DFT results

r²SCAN+rVV10 gives the polar Pca2₁ phase of Hf$_{0.5}$Zr$_{0.5}$O$_{2}$ with 6.25 cat.% Cr and compensating vacancies on 1.56% of O sites (fully relaxed Hf$_{15}$Zr$_{15}$Cr$_{2}$O$_{63}$ supercell, one special quasi-random structure) a mean Bader charge of Cr of 1.87 e, a mean Bader charge of Hf of 2.72 e, a mean Bader charge of Zr of 2.69 e and a mean Bader charge of O of -1.35 e.